DFT results

## HMnO$_2$ (Pnma)
LDA results
remark: doubtful: the cell's symmetry or starting geometry may have kept it from a lower structure
DOS within ~0.4 eV of E$_F$: 0.376 states/eV per atom

## manganese iron selenide MnFe$_5$Se$_6$ (P$\bar{3}$m1)
LDA results
DOS within ~0.4 eV of E$_F$: 1.066 states/eV per atom
degree of spin polarisation around E$_F$: -3.18 %
maximum local spin moment: 2.445 μB

## manganese iron titanium oxide MnFeTi$_4$O$_8$ (F$\bar{4}$3m), +1% biaxial strain in the (001) plane
PBEsol results
DOS within ~0.4 eV of E$_F$: 0.632 states/eV per atom
degree of spin polarisation around E$_F$: -40.81 %
maximum local spin moment: 4.173 μB
E$_{strain}$: 1.076 meV/atom
average in-plane stress (σ$_{xx}$ + σ$_{yy}$)/2 (tensile > 0): 1.741 GPa

## Pt$_8$GeSi$_7$ (Pm)
LDA results
DOS within ~0.4 eV of E$_F$: 0.256 states/eV per atom

## Fe$_9$CoPtPd intermetallic (Pm)
PBEsol results
DOS within ~0.4 eV of E$_F$: 0.845 states/eV per atom
degree of spin polarisation around E$_F$: -42.66 %
maximum local spin moment: 2.741 μB

## Co3Ni2Si10 (C2/m), -1% uniaxial strain along [100]
PBEsol results
DOS within ~0.4 eV of E$_F$: 0.219 states/eV per atom
E$_{strain}$: 1.008 meV/atom
tension-positive uniaxial stress: -2.565 GPa

## hafnium tantalum aluminum carbide Hf$_3$Ta$_3$Al$_6$C$_{10}$ (P$\bar{3}$m1)
r2SCAN results
DOS within ~0.4 eV of E$_F$: 0.163 states/eV per atom

## Hf2WNbO8 (Immm, orthorhombic), using the NbWTi2O8 cell parameters
PBEsol results
DOS within ~0.4 eV of E$_F$: 0.423 states/eV per atom

## HfTi$_3$Ge$_2$Si$_6$ (P2), at 6 GPa
PBE results
DOS within ~0.4 eV of E$_F$: 0.348 states/eV per atom

## NbAsP (Cm)
PW91 results
DOS within ~0.4 eV of E$_F$: 0.150 states/eV per atom

## zinc cadmium oxide ZnCd$_3$O$_4$ (Pm$\bar{3}$m)
PBE results
DOS within ~0.4 eV of E$_F$: 0.047 states/eV per atom

## Co$_2$PAs$_2$Cl (P2$_1$), +3.6% shear strain between [001] and [010]
PBEsol results
remark: doubtful: the average over energy may be far from the value at the Fermi level itself, and can even change the other way
DOS within ~0.4 eV of E$_F$: 0.359 states/eV per atom

## magnesium mercury telluride MgHgTe$_{10}$ (C2/m)
WC results
DOS within ~0.4 eV of E$_F$: 0.331 states/eV per atom

## copper indium oxide CuIn$_2$O$_4$ (Fd$\bar{3}$m)
LDA results
remark: doubtful: a missing or small moment may come from starting with too little spin, or none
DOS within ~0.4 eV of E$_F$: 0.628 states/eV per atom

## tantalum tungsten oxide Ta$_3$WO$_8$ (Immm), at 20 GPa
PBE results
DOS within ~0.4 eV of E$_F$: 0.395 states/eV per atom

## Ru5Rh (P-3m1)
WC results
DOS within ~0.4 eV of E$_F$: 0.903 states/eV per atom

## GeBiSbTe4 (C2/m, monoclinic), biaxially strained by -0.8% in the (001) plane
RPBE results
remark: doubtful: the average over energy may be far from the value at the Fermi level itself, and can even change the other way
DOS within ~0.4 eV of E$_F$: 0.430 states/eV per atom

## SnPbGe$_2$P$_2$As$_2$ (Cm)
r2SCAN results
DOS within ~0.4 eV of E$_F$: 0.286 states/eV per atom

## ruthenium cobalt nickel silicide RuCo$_2$NiSi$_8$ (R3m), +2% biaxial strain in the (10-10) plane
LAK results
DOS within ~0.4 eV of E$_F$: 0.303 states/eV per atom

## W2GeSiO8 (Pmmm)
PBE results
DOS within ~0.4 eV of E$_F$: 0.318 states/eV per atom

## Ru2IrNiSi8 (R3m), at 20 GPa
vdW-DF-cx results
DOS within ~0.4 eV of E$_F$: 0.327 states/eV per atom

## KNb$_4$O$_5$F (P4/mmm)
PBEsol results
DOS within ~0.4 eV of E$_F$: 0.236 states/eV per atom

## NiAuIn$_2$ intermetallic (P2/m)
r2SCAN results
DOS within ~0.4 eV of E$_F$: 0.357 states/eV per atom

## CuMgO2 (P4mm, tetragonal), at a pressure of 16 GPa
MS2 results
DOS within ~0.4 eV of E$_F$: 0.244 states/eV per atom